r²SCAN predicts that RbY(SO<sub>4</sub>)<sub>2</sub> in P2/c, no. 13 has an atomic volume of 14 Å3/atom. r²SCAN gives K<sub>3</sub>CuMg<sub>2</sub>F<sub>9</sub> in C2/m, no. 12 an atomic volume of 13 Å3/atom. r²SCAN gives Y5Ga2As in I4/mcm an atomic volume of 25 Å3/atom. r²SCAN gives Gd2P3N7 in P-421m an atomic volume of 12 Å3/atom.